iron scandium fluoride (FeScF<sub>5</sub>) [#15]
functional: r²SCAN+U
theoretical E<sub>g</sub>^dir: 3.45 eV

Ba<sub>4</sub>Ga<sub>12</sub>P<sub>6</sub>Sn<sub>4</sub>Zn [#217]
functional: HSE06
theoretical E<sub>g</sub>^dir: 1.09 eV

Tl2ZnO2 [P3m1]
functional: HSE06
theoretical E<sub>g</sub>^dir: 1.61 eV

Ge4O3S5 [P2]
functional: HSE06
theoretical E<sub>g</sub>^dir: 3.65 eV